Simulation summary

Ge4Ni3PdSr2 in C222, No. 21, As dopant on a Ge site (AsGe) (site 1 of 3), 1 out of 12 / HSE06 / substitution energy -0.54 eV
stannite-type copper zinc germanium selenide, Ir dopant on a Cu site (IrCu), 1 out of 8 / PET-OMat-S (machine-learned potential) / substitution energy 2.11 eV